Calculated properties

crystal, space group, case, method, remark, result
the gas-phase ion-pair formation e⁻ + SiF3(NCO) → SiF3⁺ + NCO⁻ + e⁻, -, -, ωB97M-V//ωB97X-D3(BJ), not checked against measurements, "E_th (thermochemical, 0 K) 11.04 eV"
gas-phase dissociative electron attachment e⁻ + SnH2(vinyl) → SnH(vinyl) + H⁻, -, -, r2SCAN-D4//ωB97X-D3(BJ), not checked against measurements, "E_th (thermochemical, 0 K) 1.36 eV"
aluminum arsenide (AlAs), "F4̄3m, #216", "Mn substituting for Al at the (110) antiphase boundary, with an in-plane translation away from the ideal structure, q = -1", r2SCAN, not checked against measurements; the reference site may not be converged, segregation energy at the site closest to the fault plane (negative = bound) 0.420 eV; segregation energy at the lowest-energy site near the fault (negative = bound) -0.092 eV
a 4-layer stack of MoSi2N4 in AbBcBbA BcCaCcB AbBcBbA BcCaCcB stacking, -, "sites lettered from the bottom, anions in capitals", HSE06 on r2SCAN+rVV10 geometries, not checked against measurements, "VB edge position at Γ relative to E_vac on the upper side -5.713 eV; layer-resolved VBM weight (layer 1, numbered bottom to top) 10 %; layer-resolved VBM weight (layer 2, numbered bottom to top) 10 %; layer-resolved VBM weight (layer 3, numbered bottom to top) 74 %; layer-resolved VBM weight (layer 4, numbered bottom to top) 5 %; K-point conduction-band minimum (CBM) measured from the upper-surface vacuum level -3.494 eV"
the gas-phase dissociative electron attachment e⁻ + BMe2(NH2) → BMe2 + NH2⁻, -, -, r2SCAN-D4//ωB97X-D3(BJ), not checked against measurements, "E_th (thermochemical, 0 K) 4.96 eV"
Ti2C, Fd-3m, -, rev-vdW-DF2, not checked against measurements, heat of formation -0.7 eV per atom
"W native oxide, modeled as a-WO₃ with 4.1 OH/nm²", -, "reaction [C4H12NSi]H* + Hf(NMe2)4 → [C4H12NSi]Hf(NMe2)3* + HNMe2 (Hf(NMe2)4 = tetrakis(dimethylamido)hafnium) at a full inhibitor layer of bis(dimethylamino)dimethylsilane (bound by SiMe2(NMe2)2 + 2 H* → SiC4H13N* + C2H7N; 2.0 per nm²), in-plane cell area 1.46 nm², pressure of the gas 10 Pa", transition-state theory on optB88-vdW//r2SCAN+rVV10, "not checked against measurements; a structure isn't fully relaxed; from a constrained structure, not a true saddle; one patch of a glass that a learned potential made; other bonds change too; the reference layer relaxed to a lower form; with estimated vibrations", "log₁₀ of the net reaction rate per surface site (s⁻¹) at 150 °C, side reactions ignored -13.0; log₁₀ of the net reaction rate per surface site (s⁻¹) at 250 °C, side reactions ignored -11.6; log₁₀ of the net reaction rate per surface site (s⁻¹) at 350 °C, side reactions ignored -10.7"
amorphous indium gallium zinc oxide with an atomic ratio of In:Ga:Zn = 5:1:3, -, "O atom (bonded to 2 In and 1 Ga; to 3 In and 1 Zn without the defect; 1.88 Å from the defect) at interstitial H (charge -1; as a hydroxyl; nearest metals In at 2.5 Å, In at 2.6 Å, In at 2.6 Å, In at 2.7 Å and Zn at 3.4 Å)", LAK on r2SCAN geometries, "such values missed their lab check; a learned potential made the glass; it may ionize in a larger cell; metals trap two of the electrons, and in HSE06 such forms are almost never as stable as charge +1; includes a lasting rearrangement of the glass", oxygen-17 quadrupolar coupling C_Q 4.44 MHz
bare Ru(0001), -, "reaction IiPr → C9H15N2* + H* (by C-H scission; IiPr = 1,3-diisopropylimidazol-2-ylidene), 1.01 nm² cell, gas at 10 Pa", transition-state theory on optB88-vdW//r2SCAN+rVV10, r2SCAN+rVV10 missed its lab check on sticking probabilities; crowded by its periodic images, "Arrhenius activation energy at 250 °C, relative to the adsorbed state 0.60 eV; log10 of the first-order rate constant for reaction of the adsorbed species, in s⁻¹, at 250 °C 7.4; log10 of the reverse rate constant in s⁻¹ at 250 °C 6.9; decadic logarithm of the reaction probability per incident molecule at 250 °C 0.0"
hydrogen interstitial near the heterointerface of an amorphous HfO₂ film on amorphous InGaZn₄O₇, -, "within amorphous HfO₂, 0.7 Å off interface 2, attached to 1 O in charge state q = +1, to 1 In and 1 Zn in charge state q = -1", HSE06, one site in one model; one charge is only metastable; its depth differs with its charge; this method missed its lab check; includes rebonding, ΔQ = (Σ m_i ΔR_i²)^½ between charge states +1 and -1 10.2 amu^½ Å
first transition state in the aqueous cleavage of the Si-H bond of Si(OSiH3)3-H (a cluster model of silicon's native oxide) by NH2O⁻, -, "3 further explicit waters, etchant at 1 mol/L, associative path; at this point: Si-O forms", B3LYP-D4/C-PCM, -, length of the Si–H bond to the leaving group 1.460 Å; imag. freq. (abs. value) 44 1/cm; bond-forming Si–O distance 2.778 Å; forming bond–leaving group bond angle 68 degrees
AlHBr(ads) → AlH(ads) + Br(ads) on the Mo(110) surface, -, -, rev-vdW-DF2, "this method missed its lab check; a bond is so stretched that an adsorbate may be little more than its pieces; no saddle, as the path falls straight to the products", "top of the proposed energy profile, referenced to the adsorbed reactant 0.00 eV"